{"compound": "AgIn2Au", "space_group": "Cmmm", "method": "PET-OMat-S (machine-learned potential)", "volume [Å3/atom]": 22}
{"compound": "anatase-type SnO2", "space_group": "I41/amd", "system": "-2% uniaxial strain along [110]", "method": "GGA-PBEsol", "remark": "without LO-TO splitting", "ω_max(Γ) [cm⁻¹]": 737, "measured": "unstrained SnO2 (rutile, P42/mnm): highest zone-centre phonon 782 cm⁻¹ (single crystal, B2g)"}